DFT (r2SCAN) predicts that Fe3CoSn8 in P422 has a net spin moment of 0.04 Bohr magnetons per atom.

DFT (PBEsol) gives CoMnSe4Zn2 in P-42m, no. 111 ([001] axis strained uniaxially by +1.5%) (remark: doubtful: a reported test of magnetic order or of stability may not show what is said of it) a net spin moment of 0.25 Bohr magnetons per atom.